First-principles data

rev-vdW-DF2 run on HCOOH* → CHOH* + O* on Ru(0001) precovered with 2.9 tmm nm⁻², 1.02 nm² cell, tmm: trimethylenemethane (remark: not checked against measurements; an adsorbed state may be short-lived) finished: energy of reaction with all species adsorbed separately = -0.18 eV
HSE06-D3(BJ)//r2SCAN+rVV10 run on Ge(110) with a single hydrogen atom chemisorbed on each first-layer germanium atom, etch step (*Ge)(*GeH)2Ge• + Br2(g) → (*Ge)(*GeH)2GeBr + Br(g) (the dangling bond taking Br from Br2), cell area 1.36 nm² (remark: not checked against measurements; its electronic state is in doubt; without the halogen atom's spin-orbit coupling) finished: energy of reaction from infinitely separated reactants to surface-bound products prior to desorption = -1.64 eV
rev-vdW-DF2 run on SiBr2CH3_ad → CH3_ad + SiBr2_ad on ZrSi2(021) (Si-term., c < a < b) (remark: not checked against measurements) finished: energy of reaction with all species adsorbed separately = -0.29 eV
rev-vdW-DF2 run on reaction between adsorbed acetylacetonate and adsorbed atomic oxygen forming CH3C(O)CHC(CH2)O* and OH* on Rh(100), acac: acetylacetonate (remark: not checked against measurements) finished: energy of reaction with all species adsorbed separately = -0.46 eV
rev-vdW-DF2 run on the reaction CH3CCH* → CH3CC* + H* on Al-terminated D023-ZrAl3(110) (remark: not checked against measurements) finished: energy of reaction with all species adsorbed separately = 0.77 eV
rev-vdW-DF2 run on reaction ScCl3* + SiH3* → ScCl2* + SiH3Cl* on Sc/Si-terminated ScSi(010) (axes c < a < b) (remark: this method puts whole depositions too far uphill) finished: energy of reaction with all species adsorbed separately = 2.17 eV
optB88-vdW//rev-vdW-DF2 run on elementary step BH3* → BH2* + H* on Mo(110) precovered with 2.3 cyclopentadienyl groups per nm², supercell area of 1.75 nm² (remark: not checked against measurements) finished: energy of reaction with all species adsorbed separately = -0.02 eV
r2SCAN+rVV10//rev-vdW-DF2 run on surface reaction SiF(ads) → F(ads) + Si(ads) on Pt(111) (remark: not checked against measurements) finished: energy of reaction with all species adsorbed separately = 2.59 eV
r2SCAN+rVV10//rev-vdW-DF2 run on reaction Si(CH3)3(OCH(CH2N(CH3)2)(CH3))* → dmap* + Si(CH3)3* on Ni(111), dmap: 1-dimethylamino-2-propoxide (remark: not checked against measurements) finished: energy of reaction with all species adsorbed separately = -0.39 eV
r2SCAN+rVV10 run on non-crystalline HfSiO4, reaction Hf-O + H2S → Hf-SH + H-O of one molecule with one Hf-O bond, lowest identified by screening such bonds (remark: this method missed its lab check on reaction energies; a learned potential made the glass; the search is unsure in glasses with a metal; the attacked bond doesn't fully break) finished: ΔE_rxn (vs. free molecule + empty glass, negative = favourable) = -1.15 eV
r2SCAN on r2SCAN+rVV10 geometries run on Si30B8O72 glass (a borosilicate with cation ratio B:Si = 4:15), reaction Si-O + NH3 → Si-NH2 + H-O of one molecule with one Si-O bond, lowest identified by screening such bonds (remark: the same calculation in r2SCAN+rVV10 missed its lab check on reaction energies; the glass is a bond-switching model) finished: ΔE_rxn (vs. free molecule + empty glass, negative = favourable) = -0.12 eV
RPBE//r2SCAN+rVV10 run on unpassivated Co(0001) surface, reaction Me* + H* → CH4 (ligand's removal by adsorbed hydrogen; following CH4 → Me* + H*), 0.84 nm² supercell (remark: not checked against measurements) finished: overall reaction energy, products separated = -0.52 eV, surface reaction energy excluding product desorption = -0.41 eV, desorption energy of the gaseous product = -0.11 eV
rev-vdW-DF2 run on surface reaction N2H4(ads) → 2 NH2(ads) on Ir(211) with NH preadsorbed at a coverage of 9.1 nm⁻², supercell area of 1.09 nm² (remark: not checked against measurements; the layer rearranges into a higher form than its reference, and a lower one may exist) finished: energy of reaction with all species adsorbed separately = -0.97 eV
optB88-vdW//rev-vdW-DF2 run on reaction Ti(CH3CH(CH3)O)2* → Ti(CH3CH(CH2)O)(CH3CH(CH3)O)* + H* on Si/Ti-terminated Ti5Si3(0001) (remark: this method puts whole depositions too far uphill; the program warned about an electronic state) finished: energy of reaction with all species adsorbed separately = -1.50 eV
PBE0-D3(BJ) on r2SCAN+rVV10 geometries run on amorphous GeSe, reaction Ge-Ge + CH3OH → Ge-OCH3 + H-Ge of one molecule with one Ge-Ge bond, at one 2.6 Å bond picked as typical, with the attacked Ge bonded to 3 Se and 1 Ge, and the leaving Ge to 2 Se and 1 Ge at angles of 94° and 103° to the bond (remark: the same calculation in r2SCAN+rVV10 missed its lab check on reaction energies; a learned potential made the glass; the attacked bond doesn't fully break) finished: ΔE_rxn (vs. free molecule + empty glass, negative = favourable) = 0.85 eV
r2SCAN+rVV10 run on amorphous hydrogenated silicon-rich nitride (SiN:H) with 13 atomic percent hydrogen (simulation cell Si52N56H16), reaction Si-N + HBr → Si-Br + H-N of one molecule with one Si-N bond, at one 1.82 Å bond picked as typical, with the attacked Si bonded to 3 N and 1 Si, and the leaving N to 3 Si at angles of 104° and 113° to the bond (remark: this method missed its lab check on reaction energies; the glass is a bond-switching model; the molecule falls apart with no barrier; the attacked bond doesn't fully break) finished: ΔE_rxn (vs. free molecule + empty glass, negative = favourable) = 0.05 eV
r2SCAN+rVV10//rev-vdW-DF2 run on Si3H8* → SiH3SiHSiH3* + H* on Si-terminated C54-TiSi2(111) with 5.9 I/nm² preadsorbed, supercell area of 1.36 nm² (remark: not checked against measurements; it may split as it lands; the surface itself rearranges; the layer rearranges into a higher form than its reference, and a lower one may exist; the layer has a lower arrangement that the search missed) finished: energy of reaction with all species adsorbed separately = 0.13 eV
r2SCAN+rVV10 run on non-crystalline GeSe2, reaction Ge-Se + HBr → Ge-Br + H-Se of one molecule with one Ge-Se bond, at one 2.51 Å bond picked as typical, with the attacked Ge bonded to 3 Se and 1 Ge, and the leaving Se to 3 Ge at angles of 105° and 111° to the bond (remark: this method missed its lab check on reaction energies; a learned potential made the glass) finished: ΔE_rxn (vs. free molecule + empty glass, negative = favourable) = 0.05 eV
rev-vdW-DF2 run on Al(CH3)Cl2* → Al(CH3)Cl* + Cl* on the Al-terminated Ni2Al3(10-11) surface (remark: this method puts whole depositions too far uphill) finished: energy of reaction with all species adsorbed separately = 0.18 eV
rev-vdW-DF2 run on reaction Ni(iPr-amd)2* + H* → Ni(iPr-amd)* + HiPr-amd* on Ni/Si-terminated NiSi(010) (axes b < a < c), HiPr-amd: N,N'-diisopropylacetamidine, iPr-amd: N,N'-diisopropylacetamidinate (remark: this method puts whole depositions too far uphill; the surface itself rearranges) finished: energy of reaction with all species adsorbed separately = -2.43 eV
optB88-vdW//rev-vdW-DF2 run on reaction Cu(acac)* → Cu* + acac* on Al/Cu-terminated θ-CuAl2(101), acac: acetylacetonate (remark: this method puts whole depositions too far uphill) finished: energy of reaction with all species adsorbed separately = -0.21 eV
r2SCAN+rVV10 run on Cl-terminated Si0.5Ge0.5(100)-(2×1) with one Cl per dimer atom, etch step (*Si)2SiCl2 → the surface without it + SiCl2(g) (SiCl2 leaving; once the site has reacted with 1 HCl), at the Si that starts bonded to Cl at 2.06, Cl at 2.07, Si at 2.36 and Si at 2.38 Å, whose 2.36 Å bond breaks, whose 2.38 Å bond breaks, 1.22 nm² cell (remark: this method missed its lab check on desorption; includes the strain of a crowded layer; one random arrangement of the alloy; other bonds change too) finished: reaction energy (products separated) = 2.98 eV, desorption energy of the gas-phase product = 0.75 eV
optB88-vdW//rev-vdW-DF2 run on SiH2Cl–H bond-breaking step SiH3Cl* → SiH2Cl* + H* on Si-terminated t-MoSi2(112) with 1.8 C6H6 nm⁻² preadsorbed, supercell area of 1.65 nm² (remark: not checked against measurements; an adsorbed state may be short-lived) finished: energy of reaction with all species adsorbed separately = -0.70 eV
rev-vdW-DF2//r2SCAN+rVV10 run on α-cristobalite SiO2(101) with 4.9 single silanols per nm², reaction O-TaCl4* + AlHMe2 → O-TaHCl3* + AlMe2Cl (ligand swap with a co-reactant; following O-H* + TaCl5 → O-TaCl4* + HCl; the grafted Ta is bonded to one O and one OH of the surface), 1.63 nm² cell (remark: not checked against measurements) finished: energy of reaction between isolated reactants and isolated products = -0.28 eV, reaction energy at the most stable site found, from separated reactants to separated products = -0.40 eV, E_rxn with the gaseous product still adsorbed, relative to the separated reactants = -1.45 eV, desorption energy of the gaseous product = 1.17 eV